F-Si(110) surface with each top Si atom singly terminated, etch step (*Si)SiF3 + HF(g) → *SiH + SiF4(g) (HF breaking the last Si-Si back bond; once the site has reacted with 2 F2), in-plane cell area of 1.25 nm²
functional: r2SCAN+rVV10
remark: may include the relief of strain in an etched pit
new Si-H bond length in the product: 1.48 Å